DFT results

Q: What does r²SCAN give for orthorhombic Fe$_2$TlO$_3$ (Cmcm) (remark: doubtful: it includes the strain energy of another functional's geometry)?
A: The enthalpy of formation is -1.0 eV/atom.

Q: What does GGA-PBEsol give for orthorhombic Mn$_3$Fe$_2$Co$_3$ (Pmm2) (remark: doubtful)?
A: The enthalpy of formation is 0.0 eV/atom.

Q: What does PET-OMAD-S (machine-learned potential) give for MoPtSe3Te (Cm) (remark: doubtful: it includes the strain energy of another functional's geometry)?
A: The enthalpy of formation is -0.3 eV/atom.

Task: estimate the WC result for KMnBiCl6 (P312) (spins ferromagnetic) (remark: doubtful: it includes the strain energy of another functional's geometry).
Answer: enthalpy of formation -1.3 eV/atom